P63/mmc Sr (0001)/I41/a BaWO4 (101) interface by r2SCAN+rVV10 (remark: this method failed a lab check: work of separation) => work per unit area to separate the interface into two free surfaces 0.801 J m-2
monolayer PbI2 on Pd(111) by r2SCAN+rVV10 (remark: the sheet didn't stay whole) => rigid work of separation 1.18 J m-2, vertical distance between the monolayer and the surface 2.44 angstrom, contact work function 5.32 eV, vacuum level shift on adding the 2D layer -0.524 eV
Cr on a ZnTe (110) substrate by r2SCAN with HSE06 band edges (remark: this method failed a lab check: a barrier's change between two contacts on one III–V crystal; this method failed a lab check: a barrier's change between two nitrides or other such compounds on Si or Ge) => n-SBH 0.740 eV, p-SBH 1.22 eV
I4/mmm NbPd3 (112)/P63mc AlN (11-20) interface by r2SCAN+rVV10 (remark: this method failed a lab check: work of separation) => work per unit area to separate the interface into two free surfaces 2.93 J m-2
P63/mmc Mg (0001) deposited on I41/a BaWO4 (001) by r2SCAN+rVV10 with HSE06 band edges (remark: this method failed a lab check: a barrier's change between two metals on one substrate) => n-SBH 0.792 eV, p-SBH 5.42 eV
Fm-3m CsH (110)/I-42d CuInS2 (110) heterojunction by r2SCAN+rVV10 with HSE06 band edges => valence band offset ΔEv (positive if lower in CuInS2) 0.205 eV, conduction band offset ΔEc (positive if lower in CuInS2) 2.24 eV
P-3m1 Er2O2Se (0001)/P42/mnm SnO2 (110) heterojunction, lattice match 3 by r2SCAN+rVV10 with HSE06 band edges (remark: 4f levels left out) => valence band offset ΔEv (positive if lower in SnO2) 3.04 eV, conduction band offset ΔEc (positive if lower in SnO2) 3.16 eV
P42/m PdS (101)/P42/mnm SnO2 (100) interface by r2SCAN+rVV10 => work per unit area to separate the interface into two free surfaces 0.826 J m-2, d_min (film–substrate) 2.07 angstrom, interfacial dipole -0.961 eV
P-3m1 SrMg2As2(0001) on R-3m B(10-11) by r2SCAN+rVV10 => d_min (film–substrate) 2.17 angstrom, interfacial dipole -1.81 eV
Pmc21 ScAlN2 (010) [wurtzite (10-10)]/I-42d MgGeP2 (001) interface by r2SCAN+rVV10 => work per unit area to separate the interface into two free surfaces 1.65 J m-2, d_min (film–substrate) 1.74 angstrom, interfacial dipole -2.79 eV
Fm-3m Pt (110) deposited on F-43m BeS (110) by r2SCAN+rVV10 with HSE06 band edges (remark: this method failed a lab check: a barrier's change between two metals on one substrate) => n-SBH 2.12 eV, p-SBH 1.96 eV
Pm-3m LaB6 (111)/R-3 NaBiO3 (0001) interface by r2SCAN+rVV10 => d_min (film–substrate) 1.36 angstrom, interfacial dipole 0.675 eV